First-principles data

We ran TASK on In substituting for Al near the a-Al2O3/a-InGaZnO4 interface (4-coordinated site (all O) in amorphous Al2O3, 1.4 Å away from interface 2) (remark: one site in one model; shallow levels aren't counted) and found that its stable defect charge from VBM to CBM of amorphous InGaZnO4 is 0.00 e.